[rVV10] Tl2ReBr6 (C2/m), two-dimensional structure, 2-layer-thick film (remark: not the ground state; doubtful): hole mass (harmonic mean over directions) = 1.491 m_e
[DFT (PBEsol)] Fr3KBrCl3 (Amm2) (remark: doubtful): hole mass (harmonic mean over directions) = 1.351 m_e
[DFT-LDA] SnSSe (P6_3mc), two-dimensional structure, 3-layer-thick film: hole mass (harmonic mean over directions) = 0.377 m_e
[TPSS] CsS (P-62m): hole mass (harmonic mean over directions) = 2.025 m_e
[SG4] CsRb4I5 (R-3m): hole mass (harmonic mean over directions) = 1.257 m_e
[r2SCAN meta-GGA] ordered Ba4Si0.5Ge0.5Br4 (P-1) (remark: doubtful): hole mass (harmonic mean over directions) = 0.992 m_e
[r2SCAN meta-GGA] Cs2HfCl4Br2 (C2/m) (remark: doubtful): hole mass (harmonic mean over directions) = 2.893 m_e
[rVV10] CdBr2 (P63mc), sheet, 4 layers (remark: doubtful: two programs disagree under rVV10): hole mass (harmonic mean over directions) = 3.267 m_e
[r2SCAN+D3(BJ)-ATM] YZnPS (R-3m): hole mass (harmonic mean over directions) = 0.330 m_e
[r2SCAN+D3(BJ)] In2AlTeSe2 (Cm): hole mass (harmonic mean over directions) = 0.301 m_e
[rVV10] InSbSe3 (Cmc2_1), two-dimensional structure, 2-layer-thick film: hole mass (harmonic mean over directions) = 0.360 m_e
[rVV10] Bi4Sb2Se4Te5 (Cm), two-dimensional structure, 2-layer-thick film: hole mass (harmonic mean over directions) = 0.298 m_e